formula	symmetry	system	theory	result
GaAlNP	#156	lattice parameters set to GaAlNAs values	DFT-PBE	mean distance to the nearest neighbour 2.111 Å; mean distance from the P site to its 4 nearest neighbours 2.350 Å
Sn2S3Se	-	freestanding sheet, lattice parameters set to W2S3Se values	DFT-PBEsol	mean distance to the nearest neighbour 2.492 Å; height between the outermost atoms 6.152 Å; mean distance from the Sn site to its 6 nearest neighbours 2.600 Å
ReO3-type tungstia	-	(110)-plane biaxial strain: +2%, cell clamped out of plane	DFT-PBEsol	mean distance to the nearest neighbour 1.928 Å; shortest distance from W to its first shell of neighbours 1.923 Å; longest distance from W to its first shell of neighbours 1.942 Å
Sn4S4Te3Se	-	freestanding sheet, in-plane εxx = εyy = +4%	DFT-PBEsol	mean distance to the nearest neighbour 2.728 Å; height between the outermost atoms 3.178 Å; shortest distance from Se to its first shell of neighbours 2.722 Å; longest distance from Se to its first shell of neighbours 2.722 Å
HfTiBN	#160	(0001)-plane biaxial strain: +1%, cell clamped out of plane	DFT-PBE	mean distance to the nearest neighbour 2.257 Å; shortest distance from Ti to its first shell of neighbours 2.246 Å; longest distance from Ti to its first shell of neighbours 2.260 Å
Ga4TeSe3	#156	+2.4% strain along the [11-20] axis, no transverse cell relaxation	PBE+D3(BJ)	mean distance to the nearest neighbour 2.497 Å; shortest distance from Ga to its first shell of neighbours 2.450 Å; longest distance from Ga to its first shell of neighbours 2.636 Å
In4TeS3	-	freestanding sheet, in-plane εxx = εyy = +1%	DFT-PBE	mean distance to the nearest neighbour 2.606 Å; height between the outermost atoms 3.489 Å; shortest distance from S to its first shell of neighbours 2.552 Å; longest distance from S to its first shell of neighbours 2.604 Å
TaV2ReS8	#10	lattice parameters set to TaW2ReS8 values	r2SCAN+D3(BJ)	mean distance to the nearest neighbour 2.368 Å; mean distance from the V site to its 6 nearest neighbours 2.360 Å